DFT results

Q: What does hybrid DFT (HSE06) give for an O vacancy with added F near the interface of amorphous Al2O3 on bixbyite In2O3(001) (7.3 Å into the bixbyite In2O3 from interface 1) (remark: one site in one model; not checked against measurements)?
A: The binding energy (positive if bound) relative to interstitial F 7.2 Å into the bixbyite In2O3 (Fermi level at the VBM of bixbyite In2O3) is 3.27 eV.